Simulation summary

[Zn(C3H6NO2)(H2O)4]+ in water, octahedral, singlet, ligand bound by 1 amine N and 1 carboxyl O; ligand, in any protonation state: β-alaninate by B3LYP-D4/C-PCM with no outer waters → bond length from Zn to the ligand's carboxyl O 2.046 Å, bond length from Zn to the ligand's amine N 2.086 Å, shortest bond length from Zn to water 2.160 Å, longest bond length from Zn to water 2.197 Å